First-principles data

tetragonal V<sub>3</sub>W<sub>5</sub> [P4/mmm]
functional: r2SCAN meta-GGA
V/N: 14.8 Å³/atom

Pd8Zn2Sb [C2/m], (110) surface, 7.7 Å film
functional: DFT (PBEsol)
E<sub>surf</sub>: 1.70 J m-2

orthorhombic MgTeMoO<sub>6</sub> [P2<sub>1</sub>2<sub>1</sub>2], 2D sheet, 2 ML
functional: rVV10
remark: doubtful
hole eff. mass (directional harmonic avg.): 3.646 m0

monoclinic V<sub>2</sub>Mo<sub>5</sub> [C2/m]
functional: MACE-MPA-0 (machine-learned potential)
lowest optical-branch frequency at the BZ center (negative for an imaginary mode): 134.6 1/cm

Zr<sub>3</sub>C, slab model of the (11-20) surface, thickness ≈ 8 Å, Ta substituted for the outermost Zr
functional: r2SCAN meta-GGA
D(E) averaged from about 0.2 eV below to about 0.2 eV above E<sub>F</sub>: 1.072 states/eV per atom

rhombohedral NaIn<sub>2</sub>BiI<sub>6</sub> [R3]
functional: DFT (PBEsol)
mean electronic dielectric constant ε<sub>∞</sub>: 5.806
static refractive index n(0) averaged over directions: 2.410

Na2UO4 [Pbam], (100) surface, 5.7 Å film
functional: HSE06 hybrid DFT
calculated band gap: 4.05 eV

monoclinic Ti<sub>4</sub>CuSi<sub>4</sub> [C2/m], neutral Ti vacancy defect (7-fold site), 27 atoms per supercell
functional: HSE06 hybrid DFT
D(E) averaged from about 0.4 eV below to about 0.4 eV above E<sub>F</sub>: 0.383 states/eV per atom

(101) tetragonal Zr<sub>4</sub>NiBi<sub>2</sub> surface [I4/mcm], 11.5 Å slab
functional: r2SCAN meta-GGA
E<sub>vac</sub> − E<sub>F</sub>: 3.46 eV

tetragonal Mn<sub>2</sub>IrCo<sub>2</sub>PtAl<sub>2</sub> [P-4m2], Zn substitutional on Ir, 1 out of 4
functional: r2SCAN meta-GGA
remark: doubtful: it includes the strain energy of another functional's geometry
energy of substitution: 1.69 eV

Ti2VO6 [P42/mnm], neutral Ti-on-V antisite, 36-atom cell
functional: HSE03
remark: doubtful
calculated max. energy gap near E<sub>F</sub>: 1.943 eV

(100) tetragonal YIrSi<sub>3</sub> surface [I4mm], 6.2 Å slab
functional: HSE12s
calculated band gap: 0.00 eV